First-principles data

1. 4H-SiC (P63mc), Be on Si's site next to Sc on Si's site, 4H polytype, charge 0, spin 1/2, on the quasi-cubic site of Si and the quasi-cubic site of Si, about C1 symmetry, nucleus: Si with 4 C at 1.85 to 1.90 Å, 4.01 Å from the atom with the most spin, mean of 2 alike: DD-PBE0 on HSE06 geometries (remark: the isotropic part lacks core polarization) Fermi-contact hyperfine coupling a for silicon-29 -13.4 MHz, b(²⁹Si) (A∥ = a + 2b) -1.57 MHz